Relaxed structures from a DFT study of the etch step (*N)2(*NH)Ti(NH2) + HF(g) → (*N)2(*NH)TiF + NH3(g) (HF replacing NH2; Ti in place of the reacting Si atom) on β-Si3N4(0001) with 6.0 NH2 and 6.0 NH per nm²

They can include metastable forms, forms that only their symmetry keeps from distorting, and reference structures, such as a clean host or a free molecule. Many lattices were held, and may come from another functional. Learned potentials proposed many of the starting structures, and made any amorphous part.

A slab (45 H, 69 N, 44 Si and 1 Ti atoms), relaxed in r2SCAN+rVV10 with the first 60 atoms held:
159
Lattice="13.1581 0 0 -6.5791 11.3953 0 0 0 25" pbc="T T F"
H 10.907 0.976 6
H 6.859 1.361 6
H 1.971 1.461 6
H 4.328 4.775 6
H 0.28 5.159 6
H 8.55 5.26 6
H -2.251 8.573 6
H 6.859 8.958 6
H 1.971 9.058 6
H 4.546 1.866 6.36
H -0.657 2.727 6.36
H 9.269 3.005 6.359
H -2.033 5.664 6.36
H 5.922 6.525 6.36
H 2.689 6.803 6.359
H 4.546 9.463 6.36
H -0.657 10.323 6.36
H -3.89 10.602 6.359
N 8.772 0 7.197
Si 10.487 0.212 7.197
Si 7.731 1.379 7.197
Si 1.52 2.207 7.197
N -0.203 2.392 7.197
N 4.609 2.426 7.197
N 8.752 2.779 7.197
N 2.193 3.798 7.197
Si 3.908 4.011 7.197
Si 1.152 5.177 7.197
Si 8.099 6.006 7.197
N -1.97 6.225 7.197
N 6.376 6.191 7.197
N 2.173 6.577 7.197
N -4.386 7.597 7.197
Si -2.672 7.809 7.197
Si 7.731 8.975 7.197
Si 1.52 9.804 7.197
N -0.203 9.989 7.197
N 4.609 10.023 7.197
N -4.406 10.375 7.197
N 4.386 0 8.649
N 10.985 1.02 8.649
N 1.97 1.372 8.649
N 6.783 1.406 8.649
Si 5.059 1.591 8.649
Si -1.152 2.42 8.649
Si 9.251 3.586 8.649
N -2.193 3.799 8.649
N 4.406 4.818 8.649
N 0.203 5.205 8.649
N 8.549 5.171 8.649
Si -1.52 5.389 8.649
Si 5.427 6.218 8.649
Si 2.672 7.384 8.649
N 4.386 7.597 8.649
N -2.173 8.617 8.649
N 1.97 8.969 8.649
N 6.782 9.003 8.649
Si 5.059 9.188 8.649
Si -1.152 10.017 8.649
Si -3.908 11.183 8.649
N 8.771 0.01 10.134
Si 10.494 0.206 10.105
Si 7.734 1.399 10.105
Si 1.509 2.21 10.099
N -0.218 2.397 10.1
N 4.618 2.414 10.097
N 8.756 2.8 10.099
N 2.195 3.803 10.139
Si 3.913 4 10.106
Si 1.158 5.19 10.109
Si 8.083 6 10.103
N -1.957 6.213 10.095
N 6.358 6.188 10.095
N 2.18 6.594 10.097
N 8.771 7.585 10.132
Si -2.667 7.796 10.1
Si 7.738 8.971 10.097
Si 1.512 9.812 10.098
N -0.213 9.986 10.09
N 4.615 10.013 10.093
N -4.373 10.343 10.074
N 1.985 1.321 11.472
Si -3.892 11.167 11.514
N 10.989 1.008 11.56
N 6.786 1.435 11.564
Si 5.061 1.576 11.552
Si -1.152 2.411 11.572
Si 9.251 3.61 11.561
N -2.189 3.803 11.65
N 4.417 4.797 11.567
N 0.219 5.221 11.568
N 8.533 5.182 11.562
Si -1.501 5.39 11.56
Si 5.416 6.21 11.557
Si 2.666 7.412 11.554
N 4.387 7.601 11.644
N -2.171 8.603 11.552
N 1.959 8.987 11.553
N 6.8 9.034 11.556
Si 5.077 9.191 11.555
Si -1.149 9.994 11.551
N -2.178 11.377 11.637
N 4.466 2.423 12.923
N 8.754 2.737 12.945
N 6.429 6.244 12.932
N -2.023 6.263 12.934
N 2.159 6.561 12.944
N -0.152 10.011 12.937
N 4.561 10.054 12.935
Si 10.477 0.232 13.023
Si 7.725 1.374 13.018
N -0.167 2.393 12.974
Si 3.902 4.044 13.043
Si 1.132 5.191 13.045
Si 8.123 6.039 13.015
Si -2.679 7.837 13.019
Si 7.722 9.003 13.025
Si 1.543 9.812 13.019
N -4.427 10.398 12.955
N 8.768 0.01 13.184
Ti 1.678 2.051 13.21
N -4.386 7.636 13.178
N 2.208 3.873 13.268
H 9.518 2.678 13.621
H -2.427 5.63 13.626
H 2.916 6.519 13.626
H 6.085 6.923 13.611
H 4.16 9.42 13.626
H -3.663 10.34 13.632
H -0.51 10.676 13.622
H 4.33 1.823 13.733
H -0.517 3.051 13.676
N 10.909 1.119 14.442
N 6.717 1.33 14.429
N 4.43 4.897 14.441
N 0.119 5.133 14.44
N 8.682 5.211 14.425
N -2.24 8.736 14.429
N 6.726 8.924 14.433
N 2.103 8.992 14.434
H 5.409 5.124 14.545
H 11.891 1.301 14.604
H 6.155 2.148 14.623
H 8.394 4.25 14.551
H -0.545 5.881 14.584
H 1.783 8.045 14.585
H -1.259 8.929 14.577
H 6.075 9.683 14.584
N 2.118 1.329 14.963
H 2.008 0.354 15.212
H 10.452 0.799 15.286
H 7.212 1.046 15.266
H 3.995 4.627 15.312
H 0.59 4.873 15.296
H 8.619 5.738 15.287
H -2.683 8.411 15.279
H 7.225 8.692 15.282
H 2.06 9.542 15.282
H 2.268 1.878 15.801

A slab (1 F, 46 H, 69 N, 44 Si and 1 Ti atoms), relaxed in r2SCAN+rVV10 with the first 60 atoms held:
161
Lattice="13.1581 0 0 -6.5791 11.3953 0 0 0 25" pbc="T T F"
H 10.907 0.976 6
H 6.859 1.361 6
H 1.971 1.461 6
H 4.328 4.775 6
H 0.28 5.159 6
H 8.55 5.26 6
H -2.251 8.573 6
H 6.859 8.958 6
H 1.971 9.058 6
H 4.546 1.866 6.36
H -0.657 2.727 6.36
H 9.269 3.005 6.359
H -2.033 5.664 6.36
H 5.922 6.525 6.36
H 2.689 6.803 6.359
H 4.546 9.463 6.36
H -0.657 10.323 6.36
H -3.89 10.602 6.359
N 8.772 0 7.197
Si 10.487 0.212 7.197
Si 7.731 1.379 7.197
Si 1.52 2.207 7.197
N -0.203 2.392 7.197
N 4.609 2.426 7.197
N 8.752 2.779 7.197
N 2.193 3.798 7.197
Si 3.908 4.011 7.197
Si 1.152 5.177 7.197
Si 8.099 6.006 7.197
N -1.97 6.225 7.197
N 6.376 6.191 7.197
N 2.173 6.577 7.197
N -4.386 7.597 7.197
Si -2.672 7.809 7.197
Si 7.731 8.975 7.197
Si 1.52 9.804 7.197
N -0.203 9.989 7.197
N 4.609 10.023 7.197
N -4.406 10.375 7.197
N 4.386 0 8.649
N 10.985 1.02 8.649
N 1.97 1.372 8.649
N 6.783 1.406 8.649
Si 5.059 1.591 8.649
Si -1.152 2.42 8.649
Si 9.251 3.586 8.649
N -2.193 3.799 8.649
N 4.406 4.818 8.649
N 0.203 5.205 8.649
N 8.549 5.171 8.649
Si -1.52 5.389 8.649
Si 5.427 6.218 8.649
Si 2.672 7.384 8.649
N 4.386 7.597 8.649
N -2.173 8.617 8.649
N 1.97 8.969 8.649
N 6.782 9.003 8.649
Si 5.059 9.188 8.649
Si -1.152 10.017 8.649
Si -3.908 11.183 8.649
N 8.77 0.015 10.133
Si 10.493 0.206 10.106
Si 7.729 1.404 10.116
Si 1.509 2.226 10.076
N -0.215 2.4 10.099
N 4.608 2.412 10.097
N 8.759 2.803 10.105
N 2.199 3.812 10.139
Si 3.92 4.002 10.106
Si 1.16 5.198 10.108
Si 8.085 5.999 10.104
N -1.956 6.209 10.097
N 6.358 6.187 10.097
N 2.182 6.6 10.103
N 8.768 7.585 10.124
Si -2.669 7.795 10.106
Si 7.732 8.966 10.099
Si 1.515 9.814 10.1
N -0.208 9.979 10.088
N 4.615 10.012 10.096
N -4.382 10.34 10.067
N 1.997 1.323 11.433
Si 5.05 1.557 11.544
Si -1.15 9.981 11.543
Si -3.876 11.156 11.49
N 11.003 1.003 11.562
N 6.775 1.45 11.574
Si -1.143 2.4 11.574
Si 9.251 3.611 11.572
N 4.431 4.784 11.578
N 0.224 5.214 11.57
N 8.546 5.191 11.563
Si -1.501 5.384 11.561
Si 5.422 6.212 11.564
Si 2.667 7.425 11.561
N -2.175 8.596 11.559
N 1.956 8.995 11.56
N 6.806 9.055 11.567
Si 5.08 9.199 11.565
N -2.178 11.361 11.579
N -2.177 3.791 11.666
N 4.391 7.604 11.652
N 4.333 2.34 12.918
N -2.011 6.247 12.939
N 6.443 6.255 12.933
N -0.162 10.035 12.928
N 4.557 10.061 12.947
Si 10.46 0.238 13.023
N -0.095 2.366 12.959
N 8.741 2.754 12.956
Si 3.916 4.017 13.045
Si 1.137 5.196 13.043
Si 8.143 6.062 13.016
N 2.165 6.562 12.95
Si 7.745 9.027 13.031
Si 1.524 9.832 13.025
N -4.416 10.443 12.961
Si 7.709 1.393 13.055
Ti 1.756 2.035 13.139
Si -2.652 7.824 13.054
N 8.757 0.021 13.153
N -4.371 7.664 13.151
N 2.215 3.869 13.262
H 9.5 2.7 13.637
H -0.396 3.082 13.634
H -2.434 5.618 13.623
H 2.914 6.536 13.641
H 6.108 6.946 13.607
H 4.129 9.428 13.626
H -0.672 10.429 13.719
H -3.666 10.513 13.657
H 4.565 1.813 13.761
N 10.886 1.148 14.423
N 4.499 4.822 14.44
N 0.129 5.098 14.441
N 8.71 5.257 14.426
N 2.079 9.016 14.443
N 6.758 8.951 14.441
N 6.829 1.535 14.519
H 5.466 5.115 14.477
N -2.097 8.472 14.54
H 11.853 1.361 14.615
H 8.439 4.304 14.616
H -0.587 5.801 14.565
H 1.753 8.073 14.599
H -1.086 8.431 14.614
H 6.038 9.646 14.58
H 6.461 2.462 14.697
H 6.129 0.852 14.806
H -2.362 9.413 14.834
F -2.269 11.392 14.828
H 3.035 0.68 15.075
N 2.055 1.152 15.07
H 1.379 0.402 15.206
H 10.349 0.961 15.258
H 4.139 4.528 15.337
H 0.63 4.925 15.303
H 8.813 5.816 15.261
H 7.23 8.693 15.297
H 2.011 9.574 15.286
H 1.983 1.781 15.864

A slab (1 F, 46 H, 69 N, 44 Si and 1 Ti atoms), relaxed in r2SCAN+rVV10 with the first 60 atoms held:
161
Lattice="13.1581 0 0 -6.5791 11.3953 0 0 0 25" pbc="T T F"
H 10.907 0.976 6
H 6.859 1.361 6
H 1.971 1.461 6
H 4.328 4.775 6
H 0.28 5.159 6
H 8.55 5.26 6
H -2.251 8.573 6
H 6.859 8.958 6
H 1.971 9.058 6
H 4.546 1.866 6.36
H -0.657 2.727 6.36
H 9.269 3.005 6.359
H -2.033 5.664 6.36
H 5.922 6.525 6.36
H 2.689 6.803 6.359
H 4.546 9.463 6.36
H -0.657 10.323 6.36
H -3.89 10.602 6.359
N 8.772 0 7.197
Si 10.487 0.212 7.197
Si 7.731 1.379 7.197
Si 1.52 2.207 7.197
N -0.203 2.392 7.197
N 4.609 2.426 7.197
N 8.752 2.779 7.197
N 2.193 3.798 7.197
Si 3.908 4.011 7.197
Si 1.152 5.177 7.197
Si 8.099 6.006 7.197
N -1.97 6.225 7.197
N 6.376 6.191 7.197
N 2.173 6.577 7.197
N -4.386 7.597 7.197
Si -2.672 7.809 7.197
Si 7.731 8.975 7.197
Si 1.52 9.804 7.197
N -0.203 9.989 7.197
N 4.609 10.023 7.197
N -4.406 10.375 7.197
N 4.386 0 8.649
N 10.985 1.02 8.649
N 1.97 1.372 8.649
N 6.783 1.406 8.649
Si 5.059 1.591 8.649
Si -1.152 2.42 8.649
Si 9.251 3.586 8.649
N -2.193 3.799 8.649
N 4.406 4.818 8.649
N 0.203 5.205 8.649
N 8.549 5.171 8.649
Si -1.52 5.389 8.649
Si 5.427 6.218 8.649
Si 2.672 7.384 8.649
N 4.386 7.597 8.649
N -2.173 8.617 8.649
N 1.97 8.969 8.649
N 6.782 9.003 8.649
Si 5.059 9.188 8.649
Si -1.152 10.017 8.649
Si -3.908 11.183 8.649
N 8.769 0.015 10.133
Si 10.493 0.206 10.106
Si 7.729 1.405 10.116
Si 1.509 2.227 10.076
N -0.215 2.399 10.099
N 4.607 2.412 10.096
N 8.758 2.804 10.105
N 2.199 3.812 10.138
Si 3.92 4.002 10.106
Si 1.16 5.199 10.108
Si 8.086 5.999 10.104
N -1.957 6.209 10.097
N 6.358 6.187 10.097
N 2.182 6.6 10.103
N 8.768 7.585 10.125
Si -2.669 7.795 10.105
Si 7.733 8.966 10.099
Si 1.514 9.814 10.1
N -0.208 9.98 10.088
N 4.615 10.012 10.096
N -4.381 10.34 10.068
N 1.997 1.324 11.433
Si 5.05 1.558 11.544
Si -1.151 9.982 11.544
Si -3.877 11.157 11.49
N 11.002 1.003 11.562
N 6.774 1.45 11.574
Si -1.143 2.399 11.575
Si 9.251 3.611 11.572
N 4.43 4.785 11.578
N 0.224 5.215 11.569
N 8.546 5.191 11.563
Si -1.502 5.383 11.56
Si 5.423 6.212 11.564
Si 2.668 7.424 11.561
N -2.175 8.596 11.559
N 1.956 8.995 11.56
N 6.807 9.055 11.567
Si 5.08 9.199 11.565
N -2.178 11.362 11.579
N -2.177 3.791 11.666
N 4.392 7.605 11.653
N 4.333 2.342 12.918
N -2.012 6.246 12.937
N 6.443 6.253 12.935
N -0.163 10.034 12.929
N 4.557 10.062 12.947
Si 10.459 0.238 13.023
N -0.096 2.363 12.961
N 8.738 2.756 12.956
Si 3.914 4.018 13.044
Si 1.136 5.197 13.043
Si 8.144 6.062 13.016
N 2.166 6.562 12.95
Si 7.745 9.028 13.032
Si 1.524 9.832 13.024
N -4.417 10.446 12.962
Si 7.709 1.393 13.054
Ti 1.756 2.035 13.139
Si -2.652 7.823 13.054
N 8.756 0.021 13.153
N -4.371 7.665 13.151
N 2.213 3.87 13.262
H 9.495 2.705 13.639
H -0.396 3.081 13.634
H -2.434 5.617 13.623
H 2.916 6.533 13.64
H 6.108 6.945 13.607
H 4.13 9.429 13.626
H -0.672 10.429 13.719
H -3.666 10.514 13.658
H 4.568 1.817 13.762
N 10.881 1.147 14.425
N 4.493 4.823 14.441
N 0.128 5.101 14.44
N 8.713 5.258 14.426
N 2.08 9.016 14.443
N 6.757 8.952 14.44
N 6.829 1.538 14.518
H 5.46 5.116 14.484
N -2.095 8.47 14.539
H 11.845 1.362 14.625
H 8.436 4.307 14.619
H -0.589 5.803 14.565
H 1.756 8.071 14.593
H -1.084 8.432 14.613
H 6.033 9.643 14.58
H 6.464 2.467 14.693
H 6.128 0.856 14.807
H -2.364 9.408 14.835
F -2.26 11.388 14.829
H 3.048 0.685 15.075
N 2.071 1.161 15.073
H 1.394 0.414 15.218
H 10.336 0.965 15.256
H 4.125 4.532 15.335
H 0.627 4.924 15.303
H 8.813 5.82 15.26
H 7.219 8.683 15.297
H 1.998 9.572 15.285
H 2.005 1.794 15.865

A slab (1 F, 46 H, 69 N, 44 Si and 1 Ti atoms), relaxed in r2SCAN+rVV10 with the first 60 atoms held:
161
Lattice="13.1581 0 0 -6.5791 11.3953 0 0 0 25" pbc="T T F"
H 10.907 0.976 6
H 6.859 1.361 6
H 1.971 1.461 6
H 4.328 4.775 6
H 0.28 5.159 6
H 8.55 5.26 6
H -2.251 8.573 6
H 6.859 8.958 6
H 1.971 9.058 6
H 4.546 1.866 6.36
H -0.657 2.727 6.36
H 9.269 3.005 6.359
H -2.033 5.664 6.36
H 5.922 6.525 6.36
H 2.689 6.803 6.359
H 4.546 9.463 6.36
H -0.657 10.323 6.36
H -3.89 10.602 6.359
N 8.772 0 7.197
Si 10.487 0.212 7.197
Si 7.731 1.379 7.197
Si 1.52 2.207 7.197
N -0.203 2.392 7.197
N 4.609 2.426 7.197
N 8.752 2.779 7.197
N 2.193 3.798 7.197
Si 3.908 4.011 7.197
Si 1.152 5.177 7.197
Si 8.099 6.006 7.197
N -1.97 6.225 7.197
N 6.376 6.191 7.197
N 2.173 6.577 7.197
N -4.386 7.597 7.197
Si -2.672 7.809 7.197
Si 7.731 8.975 7.197
Si 1.52 9.804 7.197
N -0.203 9.989 7.197
N 4.609 10.023 7.197
N -4.406 10.375 7.197
N 4.386 0 8.649
N 10.985 1.02 8.649
N 1.97 1.372 8.649
N 6.783 1.406 8.649
Si 5.059 1.591 8.649
Si -1.152 2.42 8.649
Si 9.251 3.586 8.649
N -2.193 3.799 8.649
N 4.406 4.818 8.649
N 0.203 5.205 8.649
N 8.549 5.171 8.649
Si -1.52 5.389 8.649
Si 5.427 6.218 8.649
Si 2.672 7.384 8.649
N 4.386 7.597 8.649
N -2.173 8.617 8.649
N 1.97 8.969 8.649
N 6.782 9.003 8.649
Si 5.059 9.188 8.649
Si -1.152 10.017 8.649
Si -3.908 11.183 8.649
N 8.768 0.016 10.139
Si 10.492 0.21 10.106
Si 7.725 1.406 10.119
Si 1.509 2.22 10.083
N -0.216 2.401 10.099
N 4.608 2.408 10.102
N 8.756 2.803 10.104
N 2.196 3.808 10.135
Si 3.917 4.001 10.106
Si 1.159 5.196 10.108
Si 8.086 5.999 10.103
N -1.96 6.209 10.097
N 6.362 6.191 10.092
N 2.182 6.597 10.1
N 8.771 7.585 10.132
Si -2.667 7.793 10.099
Si 7.736 8.969 10.097
Si 1.516 9.814 10.098
N -0.208 9.981 10.086
N 4.616 10.016 10.092
N -4.373 10.339 10.071
N 1.993 1.316 11.443
Si -1.14 9.983 11.546
Si -3.881 11.156 11.504
N 11.002 1.008 11.56
N 6.772 1.448 11.583
Si 5.044 1.564 11.565
Si -1.142 2.406 11.575
Si 9.251 3.608 11.57
N 4.421 4.802 11.563
N 0.217 5.228 11.567
N 8.542 5.188 11.564
Si -1.505 5.389 11.564
Si 5.419 6.217 11.553
Si 2.673 7.417 11.556
N 4.393 7.608 11.641
N -2.166 8.596 11.551
N 1.965 8.988 11.551
N 6.805 9.05 11.561
Si 5.079 9.199 11.557
N -2.174 11.358 11.618
N -2.181 3.797 11.667
N 4.346 2.367 12.918
N -2.025 6.258 12.943
N 6.434 6.264 12.923
N 2.17 6.567 12.95
N -0.147 10.002 12.933
N 4.565 10.062 12.94
Si 10.471 0.238 13.021
N -0.106 2.376 12.962
N 8.74 2.743 12.951
Si 3.915 4.04 13.038
Si 1.137 5.205 13.037
Si 8.125 6.049 13.014
Si -2.673 7.837 13.021
Si 7.727 9.017 13.031
Si 1.549 9.817 13.016
N -4.416 10.425 12.971
Si 7.71 1.381 13.052
N 8.77 0.015 13.169
Ti 1.75 2.059 13.153
N 2.207 3.879 13.221
N -4.382 7.649 13.175
H 9.49 2.705 13.642
H -0.407 3.095 13.633
H -2.45 5.627 13.625
H 2.917 6.521 13.644
H 6.087 6.937 13.607
H 4.147 9.426 13.621
H -3.619 10.301 13.604
H -0.492 10.693 13.602
H 4.532 1.978 13.851
N 10.907 1.143 14.423
N 0.134 5.109 14.44
H 5.451 5.101 14.422
N 8.676 5.221 14.426
N -2.243 8.759 14.416
N 6.734 8.939 14.435
N 2.118 9.004 14.43
N 6.765 1.257 14.47
N 4.476 4.827 14.453
H 11.882 1.351 14.582
H 8.349 4.272 14.555
H -0.561 5.832 14.565
H 1.799 8.06 14.598
H -1.265 8.972 14.559
H 6.045 9.664 14.582
H 6.024 1.841 14.854
N 2.053 1.355 15.127
H 1.925 0.349 15.198
H 7.188 0.724 15.216
H 10.427 0.892 15.276
H 4.325 4.208 15.251
H 0.656 4.948 15.293
H 8.592 5.752 15.283
H -2.685 8.454 15.274
H 7.2 8.673 15.292
H 2.099 9.559 15.276
H 3.101 1.641 15.434
F 4.348 2.114 15.659
H 1.427 1.789 15.8

A slab (45 H, 69 N, 44 Si and 1 Ti atoms), relaxed in r2SCAN+rVV10 with the first 60 atoms held:
159
Lattice="13.1581 0 0 -6.5791 11.3953 0 0 0 25" pbc="T T F"
H 10.907 0.976 6
H 6.859 1.361 6
H 1.971 1.461 6
H 4.328 4.775 6
H 0.28 5.159 6
H 8.55 5.26 6
H -2.251 8.573 6
H 6.859 8.958 6
H 1.971 9.058 6
H 4.546 1.866 6.36
H -0.657 2.727 6.36
H 9.269 3.005 6.359
H -2.033 5.664 6.36
H 5.922 6.525 6.36
H 2.689 6.803 6.359
H 4.546 9.463 6.36
H -0.657 10.323 6.36
H -3.89 10.602 6.359
N 8.772 0 7.197
Si 10.487 0.212 7.197
Si 7.731 1.379 7.197
Si 1.52 2.207 7.197
N -0.203 2.392 7.197
N 4.609 2.426 7.197
N 8.752 2.779 7.197
N 2.193 3.798 7.197
Si 3.908 4.011 7.197
Si 1.152 5.177 7.197
Si 8.099 6.006 7.197
N -1.97 6.225 7.197
N 6.376 6.191 7.197
N 2.173 6.577 7.197
N -4.386 7.597 7.197
Si -2.672 7.809 7.197
Si 7.731 8.975 7.197
Si 1.52 9.804 7.197
N -0.203 9.989 7.197
N 4.609 10.023 7.197
N -4.406 10.375 7.197
N 4.386 0 8.649
N 10.985 1.02 8.649
N 1.97 1.372 8.649
N 6.783 1.406 8.649
Si 5.059 1.591 8.649
Si -1.152 2.42 8.649
Si 9.251 3.586 8.649
N -2.193 3.799 8.649
N 4.406 4.818 8.649
N 0.203 5.205 8.649
N 8.549 5.171 8.649
Si -1.52 5.389 8.649
Si 5.427 6.218 8.649
Si 2.672 7.384 8.649
N 4.386 7.597 8.649
N -2.173 8.617 8.649
N 1.97 8.969 8.649
N 6.782 9.003 8.649
Si 5.059 9.188 8.649
Si -1.152 10.017 8.649
Si -3.908 11.183 8.649
N 8.77 0.01 10.135
Si 10.494 0.206 10.105
Si 7.734 1.399 10.106
Si 1.509 2.211 10.098
N -0.218 2.398 10.099
N 4.617 2.414 10.097
N 8.757 2.8 10.099
N 2.195 3.803 10.139
Si 3.913 4.001 10.106
Si 1.158 5.191 10.109
Si 8.083 6 10.103
N -1.957 6.213 10.095
N 6.359 6.188 10.095
N 2.18 6.595 10.097
N 8.771 7.585 10.133
Si -2.667 7.795 10.099
Si 7.738 8.971 10.097
Si 1.512 9.812 10.099
N -0.212 9.986 10.09
N 4.615 10.013 10.093
N -4.372 10.342 10.073
N 1.985 1.321 11.469
Si -3.892 11.167 11.514
N 10.99 1.009 11.56
N 6.785 1.435 11.564
Si 5.06 1.575 11.552
Si -1.151 2.412 11.571
Si 9.252 3.61 11.56
N -2.188 3.804 11.65
N 4.417 4.796 11.568
N 0.219 5.222 11.568
N 8.533 5.182 11.562
Si -1.501 5.39 11.56
Si 5.416 6.21 11.557
Si 2.667 7.412 11.555
N 4.388 7.602 11.644
N -2.17 8.603 11.552
N 1.959 8.986 11.554
N 6.8 9.035 11.556
Si 5.077 9.191 11.555
Si -1.149 9.994 11.55
N -2.179 11.376 11.637
N 4.46 2.421 12.922
N 8.756 2.736 12.944
N 6.429 6.245 12.932
N -2.026 6.262 12.934
N 2.161 6.56 12.944
N -0.151 10.012 12.937
N 4.56 10.054 12.935
Si 10.478 0.233 13.023
Si 7.726 1.375 13.018
N -0.165 2.395 12.971
Si 3.901 4.043 13.044
Si 1.133 5.19 13.045
Si 8.123 6.039 13.014
Si -2.68 7.836 13.018
Si 7.722 9.004 13.025
Si 1.544 9.812 13.02
N -4.427 10.4 12.957
N 8.768 0.01 13.185
Ti 1.68 2.05 13.209
N -4.387 7.637 13.178
N 2.209 3.873 13.271
H 9.521 2.676 13.619
H -2.432 5.63 13.625
H 2.919 6.517 13.626
H 6.087 6.928 13.609
H 4.157 9.42 13.625
H -3.661 10.337 13.63
H -0.511 10.675 13.623
H 4.338 1.823 13.735
H -0.519 3.048 13.675
N 10.912 1.123 14.439
N 6.716 1.337 14.427
N 4.437 4.894 14.44
N 0.119 5.133 14.44
N 8.682 5.209 14.423
N -2.241 8.742 14.424
N 6.723 8.921 14.432
N 2.104 8.991 14.433
H 8.397 4.245 14.537
H 5.417 5.123 14.532
H 11.895 1.301 14.599
H 6.158 2.16 14.613
H -0.547 5.879 14.579
H 1.785 8.043 14.58
H -1.258 8.928 14.573
H 6.07 9.678 14.58
N 2.096 1.33 14.968
H 2.008 0.353 15.218
H 10.454 0.809 15.285
H 7.206 1.056 15.268
H 4.016 4.611 15.314
H 0.599 4.889 15.296
H 8.601 5.728 15.287
H -2.689 8.428 15.275
H 7.224 8.697 15.283
H 2.059 9.537 15.284
H 2.203 1.889 15.806

A slab (1 F, 46 H, 69 N, 44 Si and 1 Ti atoms), relaxed in r2SCAN+rVV10 with the first 60 atoms held:
161
Lattice="13.1581 0 0 -6.5791 11.3953 0 0 0 25" pbc="T T F"
H 10.907 0.976 6
H 6.859 1.361 6
H 1.971 1.461 6
H 4.328 4.775 6
H 0.28 5.159 6
H 8.55 5.26 6
H -2.251 8.573 6
H 6.859 8.958 6
H 1.971 9.058 6
H 4.546 1.866 6.36
H -0.657 2.727 6.36
H 9.269 3.005 6.359
H -2.033 5.664 6.36
H 5.922 6.525 6.36
H 2.689 6.803 6.359
H 4.546 9.463 6.36
H -0.657 10.323 6.36
H -3.89 10.602 6.359
N 8.772 0 7.197
Si 10.487 0.212 7.197
Si 7.731 1.379 7.197
Si 1.52 2.207 7.197
N -0.203 2.392 7.197
N 4.609 2.426 7.197
N 8.752 2.779 7.197
N 2.193 3.798 7.197
Si 3.908 4.011 7.197
Si 1.152 5.177 7.197
Si 8.099 6.006 7.197
N -1.97 6.225 7.197
N 6.376 6.191 7.197
N 2.173 6.577 7.197
N -4.386 7.597 7.197
Si -2.672 7.809 7.197
Si 7.731 8.975 7.197
Si 1.52 9.804 7.197
N -0.203 9.989 7.197
N 4.609 10.023 7.197
N -4.406 10.375 7.197
N 4.386 0 8.649
N 10.985 1.02 8.649
N 1.97 1.372 8.649
N 6.783 1.406 8.649
Si 5.059 1.591 8.649
Si -1.152 2.42 8.649
Si 9.251 3.586 8.649
N -2.193 3.799 8.649
N 4.406 4.818 8.649
N 0.203 5.205 8.649
N 8.549 5.171 8.649
Si -1.52 5.389 8.649
Si 5.427 6.218 8.649
Si 2.672 7.384 8.649
N 4.386 7.597 8.649
N -2.173 8.617 8.649
N 1.97 8.969 8.649
N 6.782 9.003 8.649
Si 5.059 9.188 8.649
Si -1.152 10.017 8.649
Si -3.908 11.183 8.649
N 8.77 0.016 10.135
Si 10.495 0.208 10.106
Si 7.725 1.402 10.116
Si 1.511 2.226 10.077
N -0.212 2.395 10.1
N 4.602 2.416 10.092
N 8.759 2.798 10.105
N 2.195 3.813 10.135
Si 3.915 4.007 10.1
Si 1.156 5.2 10.108
Si 8.088 5.994 10.105
N -1.959 6.206 10.099
N 6.362 6.192 10.093
N 2.178 6.601 10.101
N 8.772 7.582 10.131
Si -2.665 7.795 10.111
Si 7.733 8.963 10.098
Si 1.517 9.815 10.099
N -0.206 9.982 10.086
N 4.618 10.015 10.095
N -4.383 10.34 10.068
N 2.015 1.329 11.437
Si 5.033 1.567 11.545
Si -1.143 9.992 11.545
Si -3.877 11.152 11.494
N 11.011 0.998 11.564
N 6.763 1.447 11.574
Si -1.128 2.393 11.584
Si 9.252 3.594 11.578
N 4.416 4.809 11.558
N 0.215 5.216 11.567
N 8.538 5.171 11.562
Si -1.511 5.375 11.564
Si 5.419 6.222 11.554
Si 2.667 7.427 11.556
N 4.39 7.61 11.644
N -2.165 8.599 11.57
N 1.963 8.999 11.555
N 6.807 9.049 11.565
Si 5.082 9.199 11.562
N -2.18 11.363 11.578
N -2.176 3.777 11.672
N 4.33 2.364 12.922
N -2.048 6.228 12.934
N 6.434 6.252 12.925
N 2.16 6.57 12.942
N -0.154 10.046 12.921
Si 10.467 0.228 13.019
Si 7.698 1.374 13.042
N -0.073 2.354 12.969
N 8.748 2.73 12.972
Si 3.907 4.044 13.022
Si 1.131 5.208 13.037
Si 8.131 6.05 13.005
Si 7.745 9.01 13.029
Si 1.527 9.824 13.024
N 4.563 10.052 12.952
N -4.415 10.428 12.96
N 8.767 0.015 13.149
Ti 1.798 2.039 13.147
N -4.375 7.641 13.145
Si -2.646 7.824 13.051
N 2.209 3.881 13.244
H 9.539 2.63 13.613
H -0.373 3.079 13.634
H -2.461 5.597 13.62
H 6.093 6.929 13.607
H 4.129 9.417 13.624
H 4.881 2.068 13.738
H 2.889 6.569 13.654
H -0.649 10.381 13.745
H -3.661 10.451 13.654
N 10.896 1.145 14.42
N 6.685 1.522 14.424
N 4.481 4.844 14.427
N 0.122 5.126 14.436
N 8.679 5.224 14.421
N 6.757 8.94 14.44
N 2.076 9.009 14.447
H 8.413 4.252 14.509
H 5.467 5.065 14.478
H -0.549 5.877 14.547
N -2.089 8.516 14.522
H 11.87 1.365 14.574
H 1.661 8.101 14.611
H 6.044 9.644 14.569
H -2.062 9.524 14.703
H 6.036 0.803 14.751
F -2.152 11.277 14.887
H 3.166 0.658 15.035
N 2.202 1.153 15.061
H 7.038 2.076 15.191
H 1.518 0.426 15.259
H 10.428 0.87 15.273
H 4.122 4.496 15.305
H 0.636 4.973 15.295
H 8.564 5.729 15.289
H -2.577 8.089 15.304
H 7.235 8.706 15.299
H 1.969 9.588 15.272
H 2.197 1.799 15.845
